Computed values

Calculations on CaSe (R-3m) with r²SCAN yield a K_0 of 52 GPa. In the lab, CaSe (Fm-3m) shows a bulk modulus of 52 GPa (298 K, isothermal). Calculations on HoBeSi (I41md) with r²SCAN yield a density of 6.52 g/cm3, an energy above the convex hull of competing phases of 22 meV per atom and a total DOS at the Fermi energy of 0.37 per eV per atom. Calculations on MnCu3 (Pm-3m) with r²SCAN yield a density of 8.23 g/cm3, an energy above the convex hull of competing phases of 51 meV per atom, a cohesion energy of 3.72 eV atom⁻¹ and a total DOS at the Fermi energy of 0.45 per eV per atom. Calculations on Mg4NiRh6As6 (P4_2/mmc) with r²SCAN yield a density of 7.77 g/cm3, an energy above the convex hull of competing phases of 6 meV per atom, a cohesion energy of 4.27 eV atom⁻¹ and a total DOS at the Fermi energy of 0.36 per eV per atom. Calculations on H at an interstitial site (H_{i}) in BaAg2SiSe4 (Ama2) with the study of a defect (r²SCAN+rVV10, against HSE06's band edges) yield a defect formation energy (DFE) with E_F at the center of the band gap, under defect-favoring growth conditions of 0.84 eV. With r²SCAN+rVV10, we obtain for Sr3Cr2Ge3O12 (Ia-3d) a magnetic moment per atom of 0.0 Bohr magnetons per atom. Calculations on CuAlSi2As4 (P-42m) with r²SCAN+rVV10 yield a K_0 of 84 GPa. With HSE06+D3, we obtain for B2SbAs (I-42d) an enthalpy of formation of 0.1 eV atom⁻¹.